Simulation summary

compound & space group & case & theory & remark & result \\
\hline
trigonal C3 Si5 & P3m1, No. 156 & neutral native C interstitial (C$_\text{i}$), Si-rich limit, 32-atom supercell & LDA & doubtful: it includes the strain energy of another functional's geometry & E$_{form}$ 1.45 eV \\
cubic B6 Co4 O13 & I$\bar{4}$3m, No. 217 & neutral Cu interstitial (Cu$_\text{i}$), supercell of 46 atoms & r2SCAN & not the ground state & total spin magnetic moment of the cell 23 μB; largest local magnetic moment (spin contribution) 2.562 μB \\
monoclinic Ag5 Br2 F3 & C2/m, No. 12 & (100) face, slab thickness = 10.3 Å & HSEsol+SOC & - & ionization energy 6.60 eV \\
monoclinic Ca1 Mg1 P1 Sb1 Sr1 & Cc, No. 9 & - & r2SCAN & - & computed largest gap near E$_F$ 1.201 eV; computed E$_{LUMO}$ − E$_{HOMO}$ 1.201 eV \\
rhombohedral C7 Si5 Ti2 & R3m, No. 160 & - & r2SCAN & - & unit-cell edge length a 3.142 Å; cell parameter along the c axis 54.59 Å \\
orthorhombic Cu7 Ga2 Zn2 & Imm2, No. 44 & (010) face, slab thickness = 5.4 Å & LDA & doubtful: it includes the strain energy of another functional's geometry & surface energy γ 1.92 J/m2 \\
rocksalt InTe & - & Ru substituting for In (RuIn), 1 of 16 replaced & r2SCAN & - & substitution energy E$_{sub}$ 0.87 eV \\
Sb1 Sc1 Se3 & - & isolated sheet & r2SCAN+rVV10 & - & CBM depth below vacuum 4.60 eV \\
monoclinic Be2 Cs1 I5 & C2, No. 5 & Br substituting for I (BrI) (site 1 of 3), 1 of 20 replaced & PBEsol & - & substitution energy E$_{sub}$ -0.54 eV \\
Pb2Sb2O4ICl & Amm2 & - & MACE-MPA-0 (machine-learned potential) & - & incompressibility 39 GPa \\
Al8As3PSb4 & C2 & - & vdW-DF3-opt2 & doubtful: it includes the strain energy of another functional's geometry & Al$_2$AsSb–Al$_2$PSb mixing energy (I$\bar{4}$2d endmembers as reference) 1.461 meV atom⁻¹ \\
tetragonal In1 Mg2 Na1 Se4 & I$\bar{4}$2m, No. 121 & - & LDA & - & computed largest gap near E$_F$ 1.803 eV; computed E$_{LUMO}$ − E$_{HOMO}$ 1.803 eV \\
cubic Co1 Pt3 & Pm$\bar{3}$m, No. 221 & (111) face, slab thickness = 4.4 Å & r2SCAN & - & largest local magnetic moment (spin contribution) 2.378 μB \\
cubic Al4 Co3 Mn8 Ni1 & P$\bar{4}$3m, No. 215 & - & PET-OMat-S (machine-learned potential) & - & incompressibility 128 GPa \\
trigonal Be2 Mg1 N2 & P$\bar{3}$m1, No. 164 & (10$\bar{1}$1) face, slab thickness = 6.8 Å & HSE06 & - & CBM depth below vacuum 1.03 eV \\
monoclinic Bi2 Ca1 Mn2 & P2$_1$/m, No. 11 & (010) face, slab thickness = 4.0 Å & LDA & not the ground state & net magnetic moment μ 1.70 μB/atom \\
AgInSe2 & R-3m & Mn substituting for Ag, 1 in 7 & r2SCAN & - & substitution energy E$_{sub}$ -1.29 eV \\
monoclinic In2 Te3 Zr1 & C2/m, No. 12 & (010) face, slab thickness = 6.4 Å & vdW-DF-cx & doubtful: it includes the strain energy of another functional's geometry & surface energy γ 0.71 J/m2 \\
monoclinic Hg1 Te3 Zn2 & Cm, No. 8 & neutral Hg-site vacancy (VHg) (site 1 of 2), supercell of 36 atoms & r2SCAN & - & average displacement of first-nearest-neighbor atoms away from the defect site -0.242 Å; maximum change in position of a host atom 0.293 Å \\
trigonal Ge1 Pt2 & P31m, No. 157 & Bi substituting for Ge (BiGe) (site 1 of 2), 1 of 18 replaced & r2SCAN & - & density of states within about 0.4 eV of the Fermi energy 0.191 states/eV per atom \\
Th2N2Se & P-3m1 & (11-20) surface, 4.0 Å film & mBEEF & - & CBM depth below vacuum 2.51 eV \\
tetragonal As4 Ni4 Ti3 & I$\bar{4}$2m, No. 121 & neutral Ti-site vacancy (VTi) (site 2 of 2), 33-atom supercell, referenced to the pure elements & PBEsol & - & E$_{form}$ 3.62 eV \\
trigonal Ba3 Mn1 O9 Sn2 & P$\bar{3}$m1, No. 164 & - & PBEsol & - & unit-cell edge length a 5.708 Å; cell parameter along the c axis 6.990 Å \\
tetragonal Si4 W3 & I4/mmm, No. 139 & - & PBEsol & - & density of states within about 0.4 eV of the Fermi energy 0.206 states/eV per atom \\